Computed values

HSE06 with r2SCAN's spin-orbit shift run on 2D heterostructure CdBr2/GaGeTe finished: calculated lower sheet's gap = 1.58 eV, calculated upper sheet's gap = 4.38 eV
HSE06 with r2SCAN's spin-orbit shift run on Mo0.75W0.25Te2 on HfS2 (remark: unreliable, as it has next to no gap) finished: calculated lower sheet's gap = 2.01 eV, calculated upper sheet's gap = 1.33 eV
HSE06 with r2SCAN's spin-orbit shift run on 2D heterostructure MgI2/CdI2 finished: calculated lower sheet's gap = 3.12 eV, calculated upper sheet's gap = 4.25 eV
HSE06 with r2SCAN's spin-orbit shift run on 2D heterostructure WTeS/GaSe finished: calculated lower sheet's gap = 2.98 eV, calculated upper sheet's gap = 1.65 eV
HSE06 with r2SCAN's spin-orbit shift run on 2D heterostructure CaFI/ZrSeS finished: calculated lower sheet's gap = 1.38 eV, calculated upper sheet's gap = 5.25 eV
HSE06 with r2SCAN's spin-orbit shift run on MoSSe on MoSe2 finished: calculated lower sheet's gap = 1.79 eV, calculated upper sheet's gap = 1.94 eV
HSE06 with r2SCAN's spin-orbit shift run on 2D heterostructure WSe2/HfS3 finished: calculated lower sheet's gap = 1.94 eV, calculated upper sheet's gap = 1.72 eV
HSE06 with r2SCAN's spin-orbit shift run on 2D heterostructure HfSeS/MoTeS finished: calculated lower sheet's gap = 1.49 eV, calculated upper sheet's gap = 1.41 eV
HSE06 with r2SCAN's spin-orbit shift run on 2D heterostructure WSeS/HfS3 finished: calculated lower sheet's gap = 1.94 eV, calculated upper sheet's gap = 1.90 eV
HSE06 with r2SCAN's spin-orbit shift run on MoTe2 on BiTeBr (remark: unreliable, as it has next to no gap) finished: calculated lower sheet's gap = 1.41 eV, calculated upper sheet's gap = 1.37 eV
HSE06 with r2SCAN's spin-orbit shift run on 2D heterostructure PtSTe/PtS2 finished: calculated lower sheet's gap = 2.62 eV, calculated upper sheet's gap = 1.23 eV
HSE06 with r2SCAN's spin-orbit shift run on 2D heterostructure CF/PtS2 finished: calculated lower sheet's gap = 2.62 eV, calculated upper sheet's gap = 4.91 eV
HSE06 with r2SCAN's spin-orbit shift run on 2D heterostructure InOCl/BiTeI finished: calculated lower sheet's gap = 1.17 eV, calculated upper sheet's gap = 4.25 eV
HSE06 with r2SCAN's spin-orbit shift run on 2D heterostructure BiOCl/WSeS finished: calculated lower sheet's gap = 1.90 eV, calculated upper sheet's gap = 3.51 eV
HSE06 with r2SCAN's spin-orbit shift run on HfSeS on PdSe2 finished: calculated lower sheet's gap = 2.25 eV, calculated upper sheet's gap = 1.41 eV
HSE06 with r2SCAN's spin-orbit shift run on 2D heterostructure LaOBr/SbI3 finished: calculated lower sheet's gap = 2.42 eV, calculated upper sheet's gap = 5.54 eV
HSE06 with r2SCAN's spin-orbit shift run on 2D heterostructure WSe2/In2Se3-tet finished: calculated lower sheet's gap = 1.50 eV, calculated upper sheet's gap = 1.72 eV
HSE06 with r2SCAN's spin-orbit shift run on 2D heterostructure GeI2/WSe2 finished: calculated lower sheet's gap = 1.72 eV, calculated upper sheet's gap = 2.66 eV
HSE06 with r2SCAN's spin-orbit shift run on SnSe2 on MoO3 (remark: unreliable, as it has next to no gap) finished: calculated lower sheet's gap = 3.04 eV, calculated upper sheet's gap = 1.45 eV
HSE06 with r2SCAN's spin-orbit shift run on 2D heterostructure W0.75Mo0.25Te2/ZrSe2 (remark: unreliable, as it has next to no gap) finished: calculated lower sheet's gap = 1.08 eV, calculated upper sheet's gap = 1.22 eV
HSE06 with r2SCAN's spin-orbit shift run on 2D heterostructure PtTeSe/ZrSe2 finished: calculated lower sheet's gap = 1.08 eV, calculated upper sheet's gap = 1.13 eV
HSE06 with r2SCAN's spin-orbit shift run on 2D heterostructure AlOCl/PtSSe finished: calculated lower sheet's gap = 2.11 eV, calculated upper sheet's gap = 7.51 eV
HSE06 with r2SCAN's spin-orbit shift run on 2D heterostructure MgPSe3/BiOBr finished: calculated lower sheet's gap = 3.08 eV, calculated upper sheet's gap = 3.04 eV
HSE06 with r2SCAN's spin-orbit shift run on 2D heterostructure W0.25Mo0.75S2/PtSeS finished: calculated lower sheet's gap = 2.11 eV, calculated upper sheet's gap = 2.06 eV